Computed values

[r2SCANh] ZnAl31As31Po (R3m): energy relative to the most stable decomposition products = 13 meV/atom
[r2SCAN] monoclinic FeMnYO₄ (C2/m): energy relative to the most stable decomposition products = 28 meV/atom
[r2SCAN+D4] monoclinic Te₆S₃O₂₀ (Pm): energy relative to the most stable decomposition products = 30 meV/atom
[r2SCAN] monoclinic Ti₃FeMg₂N₆ (C2/m): energy relative to the most stable decomposition products = 21 meV/atom, DOS(E_F) = 0.13 per eV per atom
[r2SCAN+rVV10] orthorhombic Ba₃O₂Te (Immm): energy relative to the most stable decomposition products = 21 meV/atom
[r2SCAN] monoclinic Zn₄Er₃Si₄ (C2/m): energy relative to the most stable decomposition products = 35 meV/atom, DOS(E_F) = 0.34 per eV per atom
[r2SCAN+rVV10] CuHfF7 (P21): energy relative to the most stable decomposition products = 46 meV/atom
[r2SCAN+rVV10] monoclinic VCuTl₂Se₄ (P2/c): energy relative to the most stable decomposition products = 9 meV/atom
[HSE06] triclinic In₁₅Y₁₅NaAsO₄₈ (P1): energy relative to the most stable decomposition products = 73 meV/atom
[r2SCAN+U] triclinic Ni₅OF₈ (P1̄): energy relative to the most stable decomposition products = 60 meV/atom
[r2SCAN] tetragonal Bi₂Ir₃Fe₄Ti₉ (P4mm) (remark: with spin-orbit coupling): energy relative to the most stable decomposition products = 72 meV/atom
[r2SCAN] trigonal Dy₅MoB₆O₁₈ (P3̄): energy relative to the most stable decomposition products = 54 meV/atom
[r2SCAN] rhombohedral Pt₄HgTe₃ (R3̄m) (remark: with spin-orbit coupling): energy relative to the most stable decomposition products = 87 meV/atom
[r2SCAN] orthorhombic TcW₇Si₂ (Pmma) (remark: with spin-orbit coupling): energy relative to the most stable decomposition products = 44 meV/atom
[r2SCAN] triclinic Nb₄Sc₄F₂₇ (P1̄): energy relative to the most stable decomposition products = 33 meV/atom
[r2SCAN] orthorhombic Ga₆Re₅WSi₆ (Pmm2): energy relative to the most stable decomposition products = 57 meV/atom, cohesion energy = 5.29 eV/atom, DOS(E_F) = 0.18 per eV per atom
[r2SCAN] hexagonal WMgN₂ (P6̄m2): energy relative to the most stable decomposition products = 28 meV/atom
[r2SCAN] tetragonal Hf₂₄PbSi₇O₆₄ (P4̄2m): energy relative to the most stable decomposition products = 71 meV/atom, cohesion energy = 7.36 eV/atom
[r2SCAN] monoclinic HfRbAsSe (P2₁/m): energy relative to the most stable decomposition products = 48 meV/atom
[r2SCAN] Sc5Zr7Ni8Cu4Sn12 (Cm): energy relative to the most stable decomposition products = 12 meV/atom, DOS(E_F) = 0.21 per eV per atom
[r2SCAN] hexagonal Ga₂Ni₃Ge (P6/mmm): energy relative to the most stable decomposition products = 40 meV/atom, DOS(E_F) = 0.53 per eV per atom
[r2SCAN] triclinic SnAl₂₃B₈N₃₂ (P1): energy relative to the most stable decomposition products = 256 meV/atom
[r2SCAN] tetragonal AlZrRu₂ (P4/mmm): energy relative to the most stable decomposition products = 2 meV/atom, DOS(E_F) = 0.51 per eV per atom
[r2SCAN+rVV10] orthorhombic InPb₂Te₂Br (Immm): energy relative to the most stable decomposition products = 42 meV/atom